According to PET-MAD-S 1.6 (machine-learned potential), Ga7AlP2Sb6 (space group R3m) has a lowest optical phonon at the zone centre (negative if imaginary) of 26.61 cm⁻¹. At the PET-OMat-S (machine-learned potential) level, Mo7Co (space group Im-3m) shows a lowest optical phonon at the zone centre (negative if imaginary) of 94.08 cm⁻¹.